## amorphous SiO2 with 4.1 OH per 100 Å² of surface, reaction O-H* + Hf(NMe2)4 → O-Hf(NMe2)3* + HNMe2 (Hf(NMe2)4 = tetrakis(dimethylamido)hafnium) at a full inhibitor layer of 1,3-diisopropylimidazol-2-ylidene (bound by IiPr + H* → C9H17N2*; 0.7 per nm²), 1.45 nm² cell, gas at 10 Pa
transition-state theory on optB88-vdW//r2SCAN+rVV10 results
remark: not checked against measurements; one patch of a glass that a learned potential made; the slab has a lower form; with estimated vibrations
kB T² d ln k_des/dT for the gaseous product at 250 °C: 0.51 eV
common logarithm of k_des in s⁻¹ for the volatile product at 250 °C: 11.9